Calculated properties

Within HSE06, Mg on the Si site (Mg(Si)) in 3C-silicon carbide (space group F-43m) (total magnetic moment 1 μB for q = -1 and 0 μB for q = -2) (remark: such barriers missed their lab check, and real ones can be far lower) is found to have a classical capture barrier from the configuration-coordinate curves (electron capture at charge -1) of 0.15 eV, a Marcus capture barrier (electron capture at charge -1) of 0.20 eV and a Marcus capture barrier (hole capture at charge -2) of 0.46 eV.
Within DD-r²SCAN, Hg on the Sn site (Hg(Sn)) in rutile tin dioxide (total magnetic moment 2 μB for q = 0 and 1 μB for q = -1) (remark: from an extrapolated curve; such barriers missed their lab check, and real ones can be far lower) is found to have a classical capture barrier from the configuration-coordinate curves (electron capture at charge 0) of 0.43 eV.
The O-O pair (Oᵢ–Oᵢ) in β-silicon nitride (net magnetization 0 μB (q = 0), 1 μB (q = -1), metastable geometry for q = 0) was studied in HISS (remark: from an extrapolated curve; such barriers missed their lab check, and real ones can be far lower), where its classical capture barrier from the configuration-coordinate curves (hole capture at charge -1) equals 0.11 eV.
Se on O's site in beta-Ga2O3 (space group C2/m) (on the O site with 4 Ga neighbours at a mean 2.01 Å, net spin 0 μB at charge +6 and 1 μB at charge +5) was studied in r2SCAN (remark: it has rearranged away from the named sites; one charge is never the lowest (negative U); an unsure charge correction; from an extrapolated curve; such barriers missed their lab check, and real ones can be far lower), where its classical capture barrier from the configuration-coordinate curves (electron capture at charge +6) equals 0.14 eV and its Marcus capture barrier (electron capture at charge +6) equals 0.09 eV.
Te on Si's site next to interstitial C in diamond cubic Si (space group Fd-3m) (net spin 0 μB at charge +2 and 1 μB at charge +1) was studied in DD-r²SCAN (remark: the carrier changes its orbital on the way; such barriers missed their lab check, and real ones can be far lower), where its classical capture barrier from the configuration-coordinate curves (hole capture at charge +1) equals 0.27 eV and its Marcus capture barrier (hole capture at charge +1) equals 0.02 eV.
F on the O site (F(O)) in ZrSiO₄ (zirconium silicate) (space group I4₁/amd) (net magnetization 1 μB (q = 0), 0 μB (q = -1), metastable geometry for q = 0) was studied in HISS (remark: one charge is never the lowest (negative U); such barriers missed their lab check, and real ones can be far lower), where its classical capture barrier from the configuration-coordinate curves (electron capture at charge 0) equals 0.00 eV, its Marcus capture barrier (electron capture at charge 0) equals 0.00 eV, its classical capture barrier from the configuration-coordinate curves (hole capture at charge -1) equals 2.46 eV and its Marcus capture barrier (hole capture at charge -1) equals 1.57 eV.
The H-O pair (Hᵢ–O(N)) in GaN (gallium nitride) (net magnetization 1 μB (q = +1), 0 μB (q = 0), metastable geometry for q = +1) was studied in DD-r²SCAN (remark: one charge is never the lowest (negative U); the pair isn't bound at some charges; such barriers missed their lab check, and real ones can be far lower), where its classical capture barrier from the configuration-coordinate curves (electron capture at charge +1) equals 0.21 eV, its Marcus capture barrier (electron capture at charge +1) equals 0.32 eV and its Marcus capture barrier (hole capture at charge 0) equals 0.01 eV.
Hg on the Ti site (Hg(Ti)) in rutile (titanium dioxide) (total magnetic moment 0 μB for q = +2 and 1 μB for q = +1) was studied in r2SCAN (remark: one charge is never the lowest (negative U); depends on the cell's size; the host also self-traps holes; such barriers missed their lab check, and real ones can be far lower), where its classical capture barrier from the configuration-coordinate curves (hole capture at charge +1) equals 0.04 eV and its Marcus capture barrier (hole capture at charge +1) equals 0.04 eV.
Within HISS, the vacancy-Zn pair (V(Ga)–Zn(Ga)) in InGaZnO₄ (IGZO) (space group P2/m) (ordered cations, spin moment of 3 μB in the +1 charge state and 2 μB in the 0 charge state, with the +1 state in a metastable geometry) (remark: the same atoms are lower as another defect; from an extrapolated curve; such barriers missed their lab check, and real ones can be far lower) is found to have a classical capture barrier from the configuration-coordinate curves (electron capture at charge +1) of 0.44 eV, a Marcus capture barrier (electron capture at charge +1) of 0.62 eV, a classical capture barrier from the configuration-coordinate curves (hole capture at charge 0) of 0.01 eV and a Marcus capture barrier (hole capture at charge 0) of 0.03 eV.
Within DD-r²SCAN, the vacancy-Si pair (V(O)–Si(Hf)) in HfZrO₄ (HZO) (space group Pc) (O position, neighbour shell 2 Hf + 1 Zr averaging 2.11 Å, spin moment 0 μB at q = +2, 1 μB at q = +1) (remark: one charge is never the lowest (negative U); from an extrapolated curve; such barriers missed their lab check, and real ones can be far lower) is found to have a classical capture barrier from the configuration-coordinate curves (electron capture at charge +2) of 0.08 eV.
The Ti-Mg pair (Ti(Hf)–Mg(Hf)) in monoclinic hafnium oxide (net magnetization 0 μB (q = 0), 1 μB (q = -1), metastable geometry for q = 0) was studied in HSE06 (remark: may be a broken-symmetry spin state; one charge is never the lowest (negative U); the carrier changes its orbital on the way; the host also self-traps holes; from an extrapolated curve; such barriers missed their lab check, and real ones can be far lower), where its classical capture barrier from the configuration-coordinate curves (hole capture at charge -1) equals 0.06 eV and its Marcus capture barrier (hole capture at charge -1) equals 0.06 eV.
Within HSE06, Os on the Al site (Os(Al)) in AlN (aluminum nitride) (total magnetic moment 0 μB for q = +1 and 1 μB for q = 0) (remark: from an extrapolated curve; such barriers missed their lab check, and real ones can be far lower) is found to have a classical capture barrier from the configuration-coordinate curves (electron capture at charge +1) of 0.99 eV.
F on O's site in Si2N2O (space group Cmc21) (net spin 1 μB at charge 0 and 0 μB at charge -1, in a metastable form at charge 0) was studied in HSE06 (remark: one charge is never the lowest (negative U); it has rearranged away from the named sites; one vibration describes it poorly; such barriers missed their lab check, and real ones can be far lower), where its classical capture barrier from the configuration-coordinate curves (electron capture at charge 0) equals 0.06 eV, its Marcus capture barrier (electron capture at charge 0) equals 0.09 eV and its Marcus capture barrier (hole capture at charge -1) equals 0.01 eV.
Within HSE06, Nb on Zr's site in monoclinic ZrO2 (space group P21/c) (net spin 1 μB at charge 0 and 2 μB at charge -1) (remark: such barriers missed their lab check, and real ones can be far lower) is found to have a classical capture barrier from the configuration-coordinate curves (electron capture at charge 0) of 0.00 eV and a Marcus capture barrier (electron capture at charge 0) of 0.00 eV.
The H-C pair (Hᵢ–C(O)) in corundum (alumina) (total magnetic moment 0 μB for q = +1 and 1 μB for q = 0) was studied in r2SCAN (remark: a lower electronic state was found; one vibration describes it poorly; from an extrapolated curve; such barriers missed their lab check, and real ones can be far lower), where its classical capture barrier from the configuration-coordinate curves (electron capture at charge +1) equals 0.10 eV.
Within r2SCAN, the vacancy-Se pair (V(As)–Se(As)) in GaAs (gallium arsenide) (total magnetic moment 0 μB for q = 0 and 1 μB for q = -1) (remark: one charge is never the lowest (negative U); the same atoms are lower as another defect; it has rearranged away from the named sites; one vibration describes it poorly; such barriers missed their lab check, and real ones can be far lower) is found to have a classical capture barrier from the configuration-coordinate curves (electron capture at charge 0) of 0.16 eV.